Calculated properties

| Crystal | Functional | Remark | Thermochemical threshold Eth(0 K) [eV] |
|---|---|---|---|
| the gas-phase dissociative electron attachment e⁻ + ZrCl3(OCH2CF3) → ZrCl2(OCH2CF3)⁻ + Cl | B2GP-PLYP-D3(BJ)//ωB97X-D3(BJ) | not checked against measurements | 3.85 |
| gas-phase dissociative ionization e⁻ + GeH2(iBu) → GeH(iBu) + H⁺ + 2 e⁻ | r2SCAN-D4//ωB97X-D3(BJ) | not checked against measurements | 16.14 |
| the gas-phase dissociative ionization e⁻ + GaMe2(SiCl3) → GaMe2⁺ + SiCl3 + 2 e⁻ | PBE0-D3(BJ)//ωB97X-D3(BJ) | not checked against measurements | 8.95 |
| gas-phase dissociative electron attachment e⁻ + Mg(OH)(OEt) → Mg(OEt)⁻ + OH | r2SCAN-D4//ωB97X-D3(BJ) | not checked against measurements | 3.33 |